In3CuK2Se6 (C2/c, #15), on the r2SCAN+rVV10 structure by DD-r2SCANH with spin-orbit coupling -> theoretical energy gap 2.18 eV
In2Ba2Se5 (Pbca, #61), on the r2SCAN+rVV10 structure by CAM-B3LYP -> theoretical minimum vertical gap between the valence and conduction bands 4.93 eV